α-quartz silica [P3221], (P_Si–H_i) defect complex, total magnetization (μB): 0 for q = 0, 1 for q = -1 / HISS + one-dimensional multiphonon theory with HSE06 coupling (remark: one charge is never the lowest (negative U); one vibration describes it poorly; such values missed their lab check badly, and real capture can be far faster) / σn (direct multiphonon, 300 K, q = 0) 1.3e-23 cm²
reaction Zr(MeCp)(CH3)* → Zr(MeCp)* + CH3* on Al-terminated D023-ZrAl3(110) / r2SCAN+rVV10//rev-vdW-DF2 (remark: this method puts whole depositions too far uphill) / reaction energy at infinite separation of the adsorbed species 0.00 eV
a-Ga-Zn-O (cation ratio Ga:Zn = 1:5), O atom (bonded to 4 Zn; 2.92 Å from the defect) at an O vacancy holding two H (charge +2; as one H on metal and a hydroxyl; the missing O was bonded to 4 Zn; nearest metals Zn at 1.9 Å, Zn at 1.9 Å, Zn at 2.3 Å, Zn at 2.9 Å and Zn at 3.1 Å) / r2SCAN meta-GGA (remark: such values missed their lab check; a learned potential made the glass) / ¹⁷O C_Q -2.10 MHz / electric field gradient asymmetry parameter 0.30
CH3CH2O adsorbed on Mo(110) already carrying 4.5 N(CH3)2 adsorbates per square nanometre, supercell area of 1.12 nm² / rev-vdW-DF2 (remark: the layer rearranges into a higher form than its reference, and a lower one may exist) / nearest-neighbour O_ads–Mo_surf distance 2.13 Å / adsorbate C–H bond length 1.10 Å / C–C bond distance in the adsorbate 1.51 Å / adsorbate C–O bond length 1.45 Å